Simulation summary

formula & system & method & remark & result \\
\hline
the reaction HCOOH* → CHOH* + O* on Ru(0001) precovered with 4.9 C2H5 per nm² & 1.02 nm² cell & harmonic transition-state theory on RPBE//rev-vdW-DF2 & the layer has a lower arrangement that the search missed; the barrier may be too high, as the path starts above the reactants' lowest state; the search may have missed a lower arrangement of the layer; the reactant is unbound in this method, so this means little & log10 of the rate constant of the forward reaction in s⁻¹ at 200 °C -3.0; log10 of the rate constant of the forward reaction in s⁻¹ at 300 °C -0.4; log10 of the rate constant of the forward reaction in s⁻¹ at 400 °C 1.5 \\
reaction AlH(dmap)* → AlH* + dmap* on Al/Cu-terminated η2-CuAl(001) (axes b < c < a) & dmap: 1-dimethylamino-2-propoxide & harmonic transition-state theory on rev-vdW-DF2 & this method missed its lab check on barriers & log10 of the rate constant of the forward reaction in s⁻¹ at 200 °C 0.6; log10 of the rate constant of the forward reaction in s⁻¹ at 300 °C 2.7; log10 of the rate constant of the forward reaction in s⁻¹ at 400 °C 4.2; lg(k$_{rev}$/s⁻¹) at 300 °C, site-normalised, unit coverages 5.7 \\
the reaction SiHCl3* → SiHCl2* + Cl* on Si-terminated tetragonal MoSi2(112) precovered with 8.1 CO per nm² & 1.24 nm² cell & harmonic transition-state theory on rev-vdW-DF2 & this method missed its lab check on clean surfaces' barriers; the surface itself rearranges; the layer rearranges into a lower form than its reference; an adsorbed state may be short-lived; the layer has a lower arrangement that the search missed; the barrier may be too high, as the path starts above the reactants' lowest state; counts from the reactant's rearranged layer; the top may be too high, as its layer is in a higher form than the reactant's; may include a further rebuilding of the surface; a lower path, on which other bonds change too, may exist; may be too fast, as any rise to the separated fragments isn't counted & log10 of the rate constant of the forward reaction in s⁻¹ at 200 °C -5.2; log10 of the rate constant of the forward reaction in s⁻¹ at 300 °C -2.2; log10 of the rate constant of the forward reaction in s⁻¹ at 400 °C -0.1 \\
elementary step IrO(cod)(ads) → IrO(ads) + cod(ads) on Ir(100) & cod: 1,5-cyclooctadiene & harmonic transition-state theory on RPBE//rev-vdW-DF2 & further bonds break past the saddle & log10 of the rate constant of the forward reaction in s⁻¹ at 200 °C -12.1; log10 of the rate constant of the forward reaction in s⁻¹ at 300 °C -7.6; log10 of the rate constant of the forward reaction in s⁻¹ at 400 °C -4.3; lg(k$_{rev}$/s⁻¹) at 300 °C, site-normalised, unit coverages -13.2 \\
SiCl$_3$(ads) → SiCl$_2$(ads) + Cl(ads) on Ti$_5$Si$_3$(0001) with mixed Si/Ti termination & - & harmonic transition-state theory on RPBE//rev-vdW-DF2 & the program warned about an electronic state; the barrier may be too low, as DFT didn't follow the whole path & log10 of the rate constant of the forward reaction in s⁻¹ at 200 °C 5.9; log10 of the rate constant of the forward reaction in s⁻¹ at 300 °C 7.2; log10 of the rate constant of the forward reaction in s⁻¹ at 400 °C 8.0; lg(k$_{rev}$/s⁻¹) at 300 °C, site-normalised, unit coverages -3.8 \\
reaction Ni(CH2CHCH2)(Cp)* → Ni(CH2CHCH)(Cp)* + H* on Al/Ni-terminated NiAl(110) precovered with 12.8 Al per nm² & 0.94 nm² cell & harmonic transition-state theory on optB88-vdW//rev-vdW-DF2 & the same calculation in rev-vdW-DF2 missed its lab check on clean surfaces' barriers; the surface itself rearranges; may be too fast, as any rise to the separated fragments isn't counted & log10 of the rate constant of the forward reaction in s⁻¹ at 200 °C 3.5; log10 of the rate constant of the forward reaction in s⁻¹ at 300 °C 5.2; log10 of the rate constant of the forward reaction in s⁻¹ at 400 °C 6.3; log₁₀ of the surface reaction probability per collision from the gas phase at 300 °C 0.0 \\
transformation of surface-bound Hf(NH)Br$_3$ into surface-bound Hf(HBr)NBr$_2$ on the hafnium/nitrogen-terminated (100) face of HfN & - & harmonic transition-state theory on r2SCAN+rVV10//rev-vdW-DF2 & the same calculation in rev-vdW-DF2 missed its lab check on barriers & log10 of the rate constant of the forward reaction in s⁻¹ at 200 °C -22.7; log10 of the rate constant of the forward reaction in s⁻¹ at 300 °C -16.3; log10 of the rate constant of the forward reaction in s⁻¹ at 400 °C -11.8; log10 k$_r$ (s⁻¹) for the reverse reaction at 300 °C 11.4 \\
reaction Co(tmeda)Cl* → CoCl* + tmeda* on Co(0001) & tmeda: tetramethylethylenediamine & harmonic transition-state theory on optB88-vdW//rev-vdW-DF2 & the same calculation in rev-vdW-DF2 missed its lab check on barriers; a pose with a barely broken bond is lower; no saddle, and the path may rise further & log10 of the rate constant of the forward reaction in s⁻¹ at 200 °C 3.4; log10 of the rate constant of the forward reaction in s⁻¹ at 300 °C 5.2; log10 of the rate constant of the forward reaction in s⁻¹ at 400 °C 6.4 \\
reaction Mo((CH3)3CN)2(N(CH3)2)* → Mo((CH3)3CN)(N(CH3)2)* + (CH3)3CN* on Si-terminated Mo5Si3(110) & - & harmonic transition-state theory on optB88-vdW//rev-vdW-DF2 & the same calculation in rev-vdW-DF2 missed its lab check on barriers & log10 of the rate constant of the forward reaction in s⁻¹ at 200 °C 11.4; log10 of the rate constant of the forward reaction in s⁻¹ at 300 °C 11.7; log10 of the rate constant of the forward reaction in s⁻¹ at 400 °C 11.9 \\
the reaction Hf(N(CH3)2)3(Cp)* → Hf(CH3NCH2)(N(CH3)2)2(Cp)* + H* on Si-terminated HfSi(210) (axes b < c < a) & - & harmonic transition-state theory on r2SCAN+rVV10//rev-vdW-DF2 & the same calculation in rev-vdW-DF2 missed its lab check on barriers; DFT didn't follow the whole path & log10 of the rate constant of the forward reaction in s⁻¹ at 200 °C 4.1; log10 of the rate constant of the forward reaction in s⁻¹ at 300 °C 5.4; log10 of the rate constant of the forward reaction in s⁻¹ at 400 °C 6.4; lg(k$_{rev}$/s⁻¹) at 300 °C, site-normalised, unit coverages 2.5; log₁₀ of the surface reaction probability per collision from the gas phase at 300 °C -0.3 \\
bond scission in Al(C$_2$H$_5$)$_3$* to give Al(C$_2$H$_5$)$_2$* and C$_2$H$_5$* on Al-terminated Al$_3$Ta(110) with a pre-existing Ta adlayer of 17.9 atoms per nm² & 1.4 nm² cell & harmonic transition-state theory on RPBE//rev-vdW-DF2 & an adsorbed state may be short-lived; it may split as it lands; no saddle, as the path falls straight to the products; may be too fast, as any rise to the separated fragments isn't counted & log10 of the rate constant of the forward reaction in s⁻¹ at 200 °C 13.0; log10 of the rate constant of the forward reaction in s⁻¹ at 300 °C 13.1; log10 of the rate constant of the forward reaction in s⁻¹ at 400 °C 13.1 \\
reaction H2* → 2 H* on Si-terminated tetragonal WSi2(112) precovered with 4.8 CH per nm² & 1.24 nm² cell & harmonic transition-state theory on optB88-vdW//rev-vdW-DF2 & the same calculation in rev-vdW-DF2 missed its lab check on clean surfaces' barriers; the surface itself rearranges & log10 of the rate constant of the forward reaction in s⁻¹ at 200 °C 3.4; log10 of the rate constant of the forward reaction in s⁻¹ at 300 °C 4.5; log10 of the rate constant of the forward reaction in s⁻¹ at 400 °C 5.2; lg(k$_{rev}$/s⁻¹) at 300 °C, site-normalised, unit coverages -3.8; log10 of the reactive sticking coefficient at 300 °C, neglecting site blocking by the layer -6.9 \\
reaction CH$_3$OH* → CH$_3$* + OH* on Rh(111) precovered with 1.9 (Cp) per nm² & 1.57 nm² cell & harmonic transition-state theory on r2SCAN+rVV10//rev-vdW-DF2 & the same calculation in rev-vdW-DF2 missed its lab check on clean surfaces' barriers; a lower path, on which other bonds change too, may exist; the slab's lower magnetic state isn't used & log10 of the rate constant of the forward reaction in s⁻¹ at 200 °C -8.7; log10 of the rate constant of the forward reaction in s⁻¹ at 300 °C -5.1; log10 of the rate constant of the forward reaction in s⁻¹ at 400 °C -2.5; lg(k$_{rev}$/s⁻¹) at 300 °C, site-normalised, unit coverages -8.0; log10 of the reactive sticking coefficient at 300 °C, neglecting site blocking by the layer -15.1 \\
the reaction Cu(hfac)(vtms)* → Cu(vtms)* + hfac* on Al-terminated θ-CuAl2(001) precovered with 1.6 CH3CH(CH2)CH3 per nm² & 1.83 nm² cell, hfac: hexafluoroacetylacetonate, vtms: vinyltrimethylsilane, SiC5H12 & harmonic transition-state theory on rev-vdW-DF2 & this method missed its lab check on clean surfaces' barriers; the layer has a lower arrangement that the search missed; may be too fast, as any rise to the separated fragments isn't counted & log10 of the rate constant of the forward reaction in s⁻¹ at 200 °C 10.3; log10 of the rate constant of the forward reaction in s⁻¹ at 300 °C 10.7; log10 of the rate constant of the forward reaction in s⁻¹ at 400 °C 11.0; log10 of the reactive sticking coefficient at 300 °C, neglecting site blocking by the layer 0.0 \\
the reaction BHOC(CH3)(CHC(CH3)(O))* → BOC(CH3)(CHC(CH3)(O))* + H* on Mo(111) & - & harmonic transition-state theory on RPBE//rev-vdW-DF2 & - & log10 of the rate constant of the forward reaction in s⁻¹ at 200 °C 11.9; log10 of the rate constant of the forward reaction in s⁻¹ at 300 °C 12.2; log10 of the rate constant of the forward reaction in s⁻¹ at 400 °C 12.3; lg(k$_{rev}$/s⁻¹) at 300 °C, site-normalised, unit coverages 10.4 \\
reaction Ni(CH2CHCH2)(Cp)* → Ni(CH2CHCH2)* + (Cp)* on Ni/Si-terminated NiSi(111) precovered with 2.6 H per nm² & 1.16 nm² cell & harmonic transition-state theory on optB88-vdW//rev-vdW-DF2 & the same calculation in rev-vdW-DF2 missed its lab check on clean surfaces' barriers; the layer rearranges into a higher form than its reference, and a lower one may exist; the barrier may be too high, as the path starts above the reactants' lowest state; DFT didn't follow the whole path; may be too fast, as any rise to the separated fragments isn't counted & log10 of the rate constant of the forward reaction in s⁻¹ at 200 °C 7.0; log10 of the rate constant of the forward reaction in s⁻¹ at 300 °C 8.1; log10 of the rate constant of the forward reaction in s⁻¹ at 400 °C 8.9 \\